{"compound": "Zr4SiN5", "space_group": "R-3m", "method": "GGA-PBEsol", "remark": "doubtful", "density of electronic states g(E) within roughly 0.2 eV on either side of the Fermi level [states/eV per atom]": 0.364}
{"compound": "Ba2TiTaO6", "space_group": "Fm-3m", "system": "at 4.5 GPa", "method": "revTPSS", "density of electronic states g(E) within roughly 0.2 eV on either side of the Fermi level [states/eV per atom]": 0.207}
{"compound": "Rh5Pt", "space_group": "No. 65", "method": "r2SCAN+rVV10", "density of electronic states g(E) within roughly 0.2 eV on either side of the Fermi level [states/eV per atom]": 1.356}
{"compound": "Zr2SiC", "space_group": "P63/mmc", "system": "on the lattice of Nb2SiC", "method": "LAK", "density of electronic states g(E) within roughly 0.2 eV on either side of the Fermi level [states/eV per atom]": 0.366}